ordered FeTa₂S₂.₅Se₂.₅ in Cm, no spin by r2SCAN+rVV10 (remark: doubtful: it includes the strain energy of another functional's geometry) -> ΔE relative to the FM-initialized calculation 268.2 meV per Fe atom
α-ferrous sulfate, no spin by hybrid DFT (HSE06) (remark: doubtful: it includes the strain energy of another functional's geometry) -> ΔE relative to the FM-initialized calculation 2067 meV per Fe atom
LaBiFe2O6 in R3, no spin by revTPSS (remark: doubtful: it includes the strain energy of another functional's geometry) -> ΔE relative to the FM-initialized calculation 273.8 meV per Fe atom
BaLaFe2O6 in Fm-3m, spins alternating (111) planes by optB88-vdW (remark: doubtful: it includes the strain energy of another functional's geometry) -> ΔE relative to the FM-initialized calculation 209.9 meV per Fe atom
infinite-layer SrFeO2 in P4/mmm, no spin by SCAN (remark: doubtful: it includes the strain energy of another functional's geometry) -> ΔE relative to the FM-initialized calculation 1463 meV per Fe atom
kagome iron germanide, no spin by DFT-PBEsol (remark: doubtful: it includes the strain energy of another functional's geometry) -> ΔE relative to the FM-initialized calculation 189.7 meV per Fe atom
scandium iron germanide (ScFe₆Ge₆) in P6/mmm, no spin by DFT (r2SCAN) -> ΔE relative to the FM-initialized calculation 616.4 meV per Fe atom
GeFe₂O₄ in Fd3̄m, no spin by DFT-PBE (remark: doubtful: it includes the strain energy of another functional's geometry) -> ΔE relative to the FM-initialized calculation 746.1 meV per Fe atom